HfO$_{2}$($\bar{1}$11) (monoclinic, hydroxylated, terminal OH 2.3/nm², bridging OH 2.3/nm²), band of the antisymmetric Hf-O stretch of O bonded to two Hf and Mo (one mode per cell) at the reacting site before the step O-MoF5* + H2O → O-MoF4(OH)* + HF (earlier: MoF6 binds at O-H and loses F as HF), 1.3 nm² cell; rev-vdW-DF2 (remark: not checked against measurements; other bonds also changed, which the equation doesn't show); infrared intensity (per cell, field normal to the surface) 6.4 km/mol
amorphous In-Ga-Zn oxide (In:Ga:Zn = 1:3:6), In atom (bonded to 5 O; 3.52 Å from the defect) at an O vacancy (charge 0; the missing O was bonded to 3 In and 1 Zn; nearest metals In at 2.0 Å, Zn at 2.4 Å, In at 2.5 Å, In at 2.5 Å and In at 3.0 Å); r2SCAN (remark: not checked against measurements; a learned potential made the glass; it may ionize in a larger cell; with the core hole its sign may differ); initial-state In 1s binding-energy shift (relative to its element's mean in the defect-free film) -0.07 eV; initial-state In 1s binding-energy shift (relative to the same atom without the defect) 0.05 eV